First-principles data

| compound | system | functional | remark | Fermi-level-independent charge state in the band gap of amorphous InGaZnO₄ [e] |
|---|---|---|---|---|
| boron on silicon's site with extra hydrogen near the interface of amorphous SiO₂ on amorphous InGaZnO₄, model 2 | 3.0 Å into the amorphous SiO2 from interface 1 | HISS | one site in one model; shallow levels aren't counted | 0.00 |